Computed values

formula; space group; system; method; remark; result
In₃As₂Sb; Pm; -; GGA-PBE; without LO-TO splitting; top optical phonon 202 cm-1
ZrTiSi2; Pmc21; -1% uniaxial strain along [001]; PET-OMat-S (machine-learned potential); -; volume 16 Å³/atom
Hf₃Ge₃N₈; R3; -; GGA-PBEsol; -; computed band gap 1.2 eV
WTaAg2; Imm2; at 3 GPa; EAM (force field); -; volume 17 Å³/atom
NbTe₂; -; ultrathin sheet; GGA-PBEsol; -; work function 5.1 eV
GaAlSbBi; Pmm2; -; DFT-LDA; doubtful: it includes the strain energy of another functional's geometry; energy of formation 0.0 eV/atom
BiSb3Se3Te3; -; sheet; GLLB-SC; -; mean electron mass 0.12 m_e
LaScAl₂O₆; P4/mmm; -; GGA-PBE; -; mean electron mass 0.81 m_e
GaAl2P3; P3m1; -; MACE-MPA-0+D3(BJ) (machine-learned potential); -; volume 20 Å³/atom
Nb₂CS MAX phase; -; -; MACE-MPA-0 (machine-learned potential); -; energy of formation -0.8 eV/atom
Mo3O; P-31c; -; GGA-PBEsol; -; volume 13 Å³/atom
Fe₂OSe; Cmmm; (001) in-plane biaxial strain of +2%, no out-of-plane cell relaxation; GGA-PBEsol; -; computed band gap 0.0 eV